First-principles data

At the HSE06 level, a Si dangling-bond center (•Si≡N3) with its Si replaced by P near the interface between SiO₂ and the underlying Si₃N₄ (2.0 Å into the amorphous Si3N4 from interface 1) (remark: one site in one model; shallow levels aren't counted) shows a stable charge with the Fermi level at the VBM of amorphous Si3N4 of 1 e and a stable charge with the Fermi level at the CBM of amorphous Si3N4 of 0.00 e.